Calculated properties

With DFT-HSE06, we obtain for a Nb-on-Hf substitution in Hf3TiO8 [P-1, triclinic] (atomic position 2i: 0.22, 0.79, 0.77) (remark: further charges may be stable) an emission width at 300 K (hole capture at charge 0) of 0.63 eV.
Calculations on a Se vacancy in Ag2SnSeS2 [Cmc2_1, orthorhombic] with r²SCAN+rVV10 with HSE06 band edges (remark: further charges may be stable) yield an emission width at 300 K (hole capture at charge -1) of 0.21 eV.
Calculations on a C-on-Hf substitution in HfO2 [Pca2_1, orthorhombic] with DD-RSH-CAM yield an emission width at 300 K (electron capture at charge +1) of 0.76 eV.
Calculations on a N vacancy in Zr3O3N2 [Cm, monoclinic] (Wyckoff position 2a (0.56, 0, 0.36)) with r²SCAN with HSE06 band edges (remark: further charges may be stable) yield an emission width at 300 K (electron capture at charge +3) of 0.54 eV.
With r²SCAN with HSE06 band edges, we obtain for a vanadium-on-W substitution in La2W2O9 [P-1, triclinic] (atomic position 2i: 0.34, 0.35, 0.8) an emission width at 300 K (electron capture at charge 0) of 0.73 eV.
With r²SCAN with HSE06 band edges, we obtain for an Al vacancy in Al2(CN2)3 [R-3c, rhombohedral] an emission width at 300 K (electron capture at charge -2) of 0.62 eV.
Calculations on interstitial Cu in celestine (SrSO4) [Pnma] with r²SCAN with HSE06 band edges (remark: further charges may be stable) yield an emission width at 300 K (electron capture at charge +2) of 0.88 eV.
Calculations on a N-on-O substitution in alpha-Li5AlO4 (8c lattice site at (0.01, 0.51, 0.75) in reduced coordinates) with r²SCAN with HSE06 band edges yield an emission width at 300 K (electron capture at charge 0) of 0.72 eV.
Calculations on an O-on-P substitution in MgSnAsP [I2_12_12_1, orthorhombic] with r²SCAN+rVV10 with HSE06 band edges yield an emission width at 300 K (hole capture at charge -1) of 0.35 eV.
With r²SCAN with HSE06 band edges, we obtain for antisite Se on the Ga sublattice in monoclinic Ga2Se3 (Wyckoff position 4a (0.03, 0.25, 0.5)) an emission width at 300 K (electron capture at charge 0) of 0.36 eV.
With r²SCAN+rVV10 with HSE06 band edges, we obtain for Mo on As's site in KLi2AsSe4 [I-42m] (remark: further charges may be stable) an emission width at 300 K (hole capture at charge 0) of 0.30 eV.
Calculations on Na on Mg's site in Li2MgBr4 [Cmmm] with r²SCAN with HSE06 band edges (remark: further charges may be stable) yield an emission width at 300 K (electron capture at charge 0) of 0.66 eV.
With r²SCAN with HSE06 band edges, we obtain for a Cl-on-O substitution in MgHf2O5 [Cmcm, orthorhombic] (4c lattice site at (0, 0.77, 0.25) in reduced coordinates) (remark: further charges may be stable) an emission width at 300 K (hole capture at charge 0) of 0.73 eV.
Calculations on a C-on-S substitution in zinc-blende ZnS [F-43m, cubic] with DFT-HSE06 yield an emission width at 300 K (hole capture at charge -2) of 0.40 eV.
Calculations on Tb on Sr's site in SrMgB2O5 [P21/c] with r²SCAN with HSE06 band edges yield an emission width at 300 K (hole capture at charge -1) of 1.10 eV.
Calculations on a Si-on-Ga substitution in Ba2YGaTe5 [Cmc2_1, orthorhombic] with r²SCAN+rVV10 with HSE06 band edges (remark: further charges may be stable) yield an emission width at 300 K (hole capture at charge 0) of 0.26 eV.
With r²SCAN with HSE06 band edges, we obtain for Cl on O's site in fergusonite LaNbO4 [C2/c] (site 8f at 0.24 0.47 0.18) (remark: further charges may be stable) an emission width at 300 K (hole capture at charge 0) of 0.65 eV.
With DFT-HSE06, we obtain for a P vacancy in CuAu-ordered InGaP2 [P-4m2, tetragonal] an emission width at 300 K (hole capture at charge 0) of 0.37 eV.
With r²SCAN+rVV10 with HSE06 band edges, we obtain for As on S's site in MgPSeS2 [C2/m] (remark: further charges may be stable) an emission width at 300 K (electron capture at charge 0) of 0.38 eV.
With r²SCAN with HSE06 band edges, we obtain for a Cu-on-Ga substitution in monoclinic Ga2O3 (atomic position 4i: 0.34, 0, 0.19) (remark: further charges may be stable) an emission width at 300 K (hole capture at charge -1) of 0.57 eV.
With r²SCAN+rVV10 with HSE06 band edges, we obtain for a Fe-on-In substitution in InAlTe3 [Cc, monoclinic] an emission width at 300 K (electron capture at charge 0) of 0.21 eV.
With r²SCAN+rVV10 with HSE06 band edges, we obtain for a Mg vacancy in MgCd3Te4 [Amm2, orthorhombic] (remark: further charges may be stable) an emission width at 300 K (electron capture at charge -1) of 0.36 eV.
With r²SCAN+rVV10 with HSE06 band edges, we obtain for a Li-on-Mg substitution in zinc-blende MgTe (remark: further charges may be stable) an emission width at 300 K (electron capture at charge 0) of 0.42 eV.
With r²SCAN with HSE06 band edges, we obtain for As on P's site in MnP4 [Cc] (site 4a at 0.2 0.25 0.44) an emission width at 300 K (hole capture at charge -1) of 0.36 eV.
Calculations on a P vacancy in chalcopyrite-type ZnGeP2 with r²SCAN with HSE06 band edges (remark: further charges may be stable) yield an emission width at 300 K (electron capture at charge 0) of 0.28 eV.
With r²SCAN with HSE06 band edges, we obtain for interstitial O in Mg3TeO6 [R3, rhombohedral] an emission width at 300 K (electron capture at charge +1) of 0.73 eV.
Calculations on a Co-on-Si substitution in 3C-SiC with DFT-HSE06 yield an emission width at 300 K (electron capture at charge +1) of 0.45 eV.
Calculations on a C-on-N substitution in Na2Li(NH2)3 [P4_2/m, tetragonal] (Wyckoff site 8k, x = 0.2, y = 0.72, z = 0.34) with r²SCAN with HSE06 band edges yield an emission width at 300 K (hole capture at charge -1) of 0.71 eV.
Calculations on a C-on-Y substitution in C-type Y2O3 (crystallographic site 24d, x/a = 0.28, y/b = 0, z/c = 0.25) with DFT-HSE06 yield an emission width at 300 K (hole capture at charge -2) of 0.91 eV.
With r²SCAN with HSE06 band edges, we obtain for Zn on In's site in In2S3 [I41/amd] (site 8e at 0 0.25 0.2) an emission width at 300 K (electron capture at charge 0) of 0.48 eV.
Calculations on a Tl-on-Pb substitution in Pb2(SO4)F2 [C2/c, monoclinic] with r²SCAN with HSE06 band edges yield an emission width at 300 K (electron capture at charge 0) of 0.73 eV.
With r²SCAN+rVV10 with HSE06 band edges, we obtain for interstitial Cd in MgCd4Te5 [I-4m2, tetragonal] (remark: further charges may be stable) an emission width at 300 K (hole capture at charge +1) of 0.29 eV.